DFT results

DFT (PBEsol) predicts that Gd2NiZn3 (space group No. 25) (-0.75% axial strain in the [010] direction) has a cell volume per atom of 18.9 Å³/atom.